formula; functional; Nb-Cl distance in the transition state (breaking bond) [Å]; magnitude of the transition state's imaginary frequency (rigid slab) [cm-1]; net Bader charge on the adsorbate in the transition state [e]; zero-point correction to the forward barrier [eV]
NbCl* → Nb* + Cl* on Si-terminated NbSi2(10-12); rev-vdW-DF2; 3.40; 132; 0.09; -0.01